interstitial H at the Σ3 (112)[1-10] symmetric tilt grain boundary in diamond-cubic Si, most stable interstitial site, charge +1, one solute atom per 1.45 nm² by DFT (r2SCAN) (remark: not checked against measurements; no finite-size charge correction) -> segregation energy relative to an interstitial site in bulk Si (negative = favorable segregation) -0.46 eV